DFT results

Q: What does DD-r2SCAN + one-dimensional multiphonon theory with HSE06 coupling give for Ru<sub>i</sub> in m-hafnium dioxide (total magnetic moment 0 μB for q = 0 and 1 μB for q = -1, metastable configuration at q = 0) (remark: a lower electronic state was found; one charge is never the lowest (negative U); from an extrapolated curve; such values missed their lab check badly, and real capture can be far faster)?
A: The σ<sub>n</sub>(T = 300 K) for direct multiphonon capture of an electron at a defect of charge 0 is 4.8e-15 cm².